Compound & Symmetry & System & Theory & Remark & Result \\
\hline
Ca2Co2Cu & Immm & spins parallel & PBEsol & doubtful & net magnetic moment 0.30 μB per atom \\
ReTa2S4Se2 & P3m1 & - & rVV10 & - & volume 20.8 Å³ per atom \\
Nb6TaZr & Amm2 & - & PBEsol & - & density of states within about 0.2 eV of the Fermi level 1.566 states/eV per atom \\
NiIr3Si2 & I-42d & - & r2SCAN & - & volume 14.2 Å³ per atom \\
CdSr2Sb2 & Cmc2_1 & - & vdW-DF-cx & - & volume 32.9 Å³ per atom \\
Pt3RhLa2Si4 & P-4m2 & - & PBEsol+DMFT & - & largest lasting moment of a d shell in the paramagnet 0.151 μB; largest instantaneous moment of a d shell 1.192 μB; mass enhancement of the quasiparticles 1.064 \\
PtNiCo2Hf4 & Pm & - & PBEsol & - & volume 16.1 Å³ per atom \\
In4AuCu2 & C2/m & - & PBEsol & - & bulk modulus 81 GPa \\
vanadium(III) fluoride & C2/m & - & r2SCAN+D3(BJ) & - & mean distance from the F site to its 2 nearest neighbours 1.949 Å \\
A15 PtNb3 & Pm-3n & -3% (110) biaxial strain, out-of-plane dimension fixed & HSE12s & - & density of states within about 0.2 eV of the Fermi level 0.965 states/eV per atom; energy relative to the unstrained cell 53.16 meV/atom; mean in-plane stress, positive in tension -17.83 GPa \\
TaPtF6 & C2/m & ε_biax = -2.4% in the (100) plane & rev-vdW-DF2 & - & volume 15.1 Å³ per atom \\
TaNbSe & I4mm & - & r2SCAN+D3(BJ) & - & density of states within about 0.4 eV of the Fermi level 0.547 states/eV per atom; energy relative to the P4mm order with 54% unlike pairs -18.09 meV/atom \\
Sc2SrBaF10 & C2 & - & HSE06+BSE & - & binding energy of the lowest direct exciton 3.201 eV; energy of the lowest bright exciton 6.697 eV; refractive index at 589 nm with excitons 1.509 \\
SbCr2AlO6 & R3 & - & WC & doubtful: it includes the strain energy of another functional's geometry & formation energy -2.09 eV per atom \\
GaIn3TeSe3 & R3m & under uniaxial strain of -1.6% in the [11-20] direction & rev-vdW-DF2 & - & energy relative to the unstrained cell 1.338 meV/atom; uniaxial stress, positive in tension -0.857 GPa \\
In3Ir3NbTa2 & Amm2 & - & PET-MAD-S 1.6 (machine-learned potential) & - & formation energy -0.31 eV per atom \\
RbK4AuAs2 & R-3m & - & LAK & - & mean electron effective mass 0.24 electron masses \\
Mo2Zr2CN3 & Imm2 & - & r2SCAN-L & - & density of states within about 0.2 eV of the Fermi level 0.441 states/eV per atom \\
WTiO4 & C2/m & - & CHGNet 0.3.0 (machine-learned potential) & - & volume 13.5 Å³ per atom \\
CuAg7 & Fm-3m & - & N12-SX & - & volume 16.9 Å³ per atom \\
Bi4HgZnRb4Cs4 & C2/m & - & r2SCAN+D3(BJ) & - & calculated band gap 0.75 eV \\
MnTeS2 & R-3m & +2% (0001) biaxial strain, out-of-plane dimension fixed & PBEsol & - & density of states within about 0.2 eV of the Fermi level 0.810 states/eV per atom; mean Fermi velocity 3.567 10⁵ m/s; spin polarisation near the Fermi level -34.28 %; largest spin moment on one atom 2.178 μB; magnetocrystalline anisotropy per volume (positive for an easy axis) -0.717 MJ/m³; orbital moment of the most magnetic element 0.009 μB \\
GaY3O6 & R3 & - & HSE06+BSE & - & refractive index at 589 nm with excitons 2.095 \\
CrRaS2 & P4/nmm & spins antiparallel between neighbouring (110) planes & HSE06 & doubtful: it includes the strain energy of another functional's geometry & energy relative to the ferromagnetic start 21.24 meV per Cr atom \\